Q: What does MACE-MPA-0 (machine-learned potential) give for Cd₃Zn₃S₂Te₄ in P3m1?
A: The mean atomic volume is 29.8 Å³/atom.